First-principles data

| crystal | symmetry | functional | remark | net moment [μB per atom] |
|---|---|---|---|---|
| KCo$_3$Os$_4$O$_{12}$ | Im-3, No. 204 | r²SCAN | - | 0.00 |
| NaCaAs | F-43m, No. 216 | HSE06 | - | 0.00 |
| Ba$_2$GaO$_3$ | C2/m, No. 12 | r²SCAN | - | 0.00 |
| ZnRu$_2$O$_5$ | Cc, No. 9 | r²SCAN | - | 0.00 |
| Li3(B2H7)(BH4)2 | P1 | r²SCAN | - | 0.00 |
| B1 CsI | - | r²SCAN+rVV10 | - | 0.00 |
| CuInXeBr$_4$ | R3c, No. 161 | r²SCAN+rVV10 | - | 0.00 |
| YAu$_3$O$_6$ | C2/c, No. 15 | r²SCAN | - | 0.00 |
| Al2S3 | R-3c | PBEsol | - | 0.00 |
| Ta$_3$Te$_5$ | P2$_1$/m, No. 11 | r²SCAN | - | 0.00 |
| V4Fe8Ga3Si | Pm-3m | r²SCAN | - | 0.00 |
| CoSi | P21/c | r²SCAN | - | 0.00 |
| ZrTaV$_2$Se$_6$ | P3, No. 143 | r²SCAN+rVV10 | the magnetic order is undecided | 0.02 |
| Sc2MnAlBi | P4/nmm | r²SCAN+rVV10 | - | 0.00 |
| cubic perovskite BaNbO$_3$ | - | r²SCAN | - | 0.00 |
| Cr$_2$Si | P4$_2$/mmc, No. 131 | r²SCAN+rVV10 | - | 0.00 |